Simulation summary

According to WC, K3NaTeSeO6 [P3, no. 143] has a ΔH_mix relative to K3NaTe2O6 (P-3) and K3NaSe2O6 (P-3) of 1.855 meV/atom.